{"formula": "H interstitial in amorphous In-Sn-Zn-O (In:Sn:Zn = 4:1:1)", "case": "over 18 sampled electron-trap-capable sites, E_C − E_F = 0 eV", "xc": "HSE06 (relaxed in HSE06)", "remark": "a learned potential made the glass; not checked against measurements", "percentage of sites with q = +1 as the lowest-energy charge state [%]": 100}
{"formula": "H interstitial in amorphous In-Nb-O (In:Nb = 5:1)", "case": "over 12 sampled electron-trap-capable sites, E_C − E_F = 0 eV", "xc": "HISS", "remark": "a learned potential made the glass; not checked against measurements; single trapped electrons weren't searched, and may be lower in hybrids", "percentage of sites with q = +1 as the lowest-energy charge state [%]": 83, "percentage of sites with q = -1 as the lowest-energy charge state [%]": 17}
{"formula": "O vacancy holding one H in amorphous In-Sn oxide (In:Sn = 1:1)", "case": "over 5 sampled electron-trap-capable sites, E_C − E_F = 0 eV", "xc": "DD-PBE0", "remark": "a learned potential made the glass; not checked against measurements", "percentage of sites with q = +1 as the lowest-energy charge state [%]": 100}